{"compound": "Ti2La2O5S2", "space_group": "I4/mmm, No. 139", "system": "gap: HSE06, wavelength: 589, thickness: 500", "method": "r2SCAN with independent particles and HSE06's gap", "spread in the absorption edge across light polarizations [eV]": 0.04, "abs. coeff. (589 nm) [per μm]": 0.09, "photovoltaic efficiency limit for an absorber thickness of 500 nm [%]": 7.4, "independent-particle electronic dielectric constant": 5.71}
{"compound": "Ca5Na2Si4S8", "space_group": "P-3m1, No. 164", "method": "r2SCAN+rVV10 with independent particles and HSE06's gap", "spread in the absorption edge across light polarizations [eV]": 1.92, "independent-particle electronic dielectric constant": 5.70, "photovoltaic efficiency limit for an absorber thickness of 500 nm [%]": 29.6, "abs. coeff. (589 nm) [per μm]": 2.11}